{"formula": "cubic perovskite KTaO₃", "case": "-3.6% biaxial strain parallel to (001)", "xc": "GW (G0W0@LDA)", "computed bandgap [eV]": 3.71, "measured": "unstrained KTaO3 (perovskite, Pm-3m): band gap 3.6 eV"}
{"formula": "TiTaC₂", "sg": "#141", "xc": "r2SCAN meta-GGA", "computed bandgap [eV]": 0.00}
{"formula": "body-centered cubic Na", "case": "2 GPa", "xc": "DFT (PBE)", "computed bandgap [eV]": 0.00, "measured": "Na (bcc, Im-3m) at ambient pressure: band gap 0 eV (a metal, no gap)"}
{"formula": "rock-salt LiCl", "sg": "Fm-3m", "xc": "GW (G0W0@PBE)", "computed bandgap [eV]": 9.26, "measured": "band gap 9.4 eV (NaCl structure)"}
{"formula": "Ca₃PCl₃ perovskite", "xc": "GW (G0W0@PBEsol)", "computed bandgap [eV]": 3.38}
{"formula": "Ga₂AlP₂Sb", "sg": "#8", "xc": "GW (G0W0@PBE)", "computed bandgap [eV]": 1.48}
{"formula": "6H-SiC", "case": "+1.5% strain applied along the [0001] axis", "xc": "PBE0@PBE", "computed bandgap [eV]": 3.50, "measured": "unstrained SiC (α (mainly 6H), P63mc): band gap 2.86 eV (298 K)"}
{"formula": "In₂AlP₃", "sg": "#119", "xc": "DFT (PBEsol)", "computed bandgap [eV]": 1.26}